BiCa2As [No. 123] | r²SCAN | volume: 27.0 Å³ per atom
SrVO3 [P21/m], Nb substituting for V, 1 in 6 | HSEsol | calculated gap between filled and empty levels: 1.441 eV | net spin moment of the cell: 6 μB | largest spin moment on one atom: 1.510 μB
Np2Rh2In [P4/mbm], (100) surface, 3.7 Å film | PBEsol | mean distance to the nearest neighbour: 2.605 Å | distance between the film's outermost nuclei: 2.621 Å | shortest distance between two atoms: 2.585 Å
Pt3Ag2, (0001) film, about 12 Å thick, with Ni for the outermost Pt | PBEsol | density of states within about 0.2 eV of the Fermi level: 1.602 states/eV per atom | spin polarisation near the Fermi level: -76.39 % | largest spin moment on one atom: 0.613 μB
SrCo2Sb2 [I4/mmm] | PBEsol | bulk modulus: 79 GPa
alpha-V2Zn3O8, substitutional cobalt impurity at the zinc site (site 1 of 2), 1 in 6 | PBEsol | net spin moment of the cell: 3 μB | largest spin moment on one atom: 2.447 μB
SnZrS2Se2 [No. 164], substitutional antimony impurity at the tin site, 1 in 4 | HSE06+D3(BJ) (remark: doubtful) | net spin moment of the cell: 0.500 μB | largest spin moment on one atom: 0.096 μB
BiSb5SeTe8 [No. 8] | r²SCAN+rVV10 (remark: doubtful) | mean electron effective mass: 0.16 electron masses